{"formula": "τ-manganese aluminum", "sg": "#123", "case": "Lu-for-Mn substitution, 1 out of 16", "xc": "r²SCAN", "electronic density of states near the Fermi level (within about 0.4 eV) [states/eV per atom]": 0.544, "spin polarization ratio near the Fermi energy [%]": -37.10, "largest atomic spin magnetic moment [μB]": 3.111}